Simulation summary

Within SevenNet-0 (machine-learned potential), Li2SnMoO6 (space group R-3) is found to have an elastic stiffness coefficient c44 of 68.64 GPa.
Within PET-OMAD-S (machine-learned potential), HfB₂ (space group P6/mmm) (on the lattice of AlB2) is found to have an elastic stiffness coefficient c44 of 369.8 GPa, a Voigt-Reuss-Hill Poisson ratio ν_VRH of 0.200, a longitudinal sound velocity v_l (polycrystalline) of 7.945 km s⁻¹, a transverse acoustic velocity v_T in polycrystalline form of 4.864 km s⁻¹ and a Debye temperature from elastic constants of 784.8 K. Experimentally, unstrained HfB2 (P6/mmm) has a Poisson's ratio of 0.12 (298 K) and a Debye temperature of 499 K (calorimetric, low temperature, acoustic modes only convention, low-temperature heat capacity).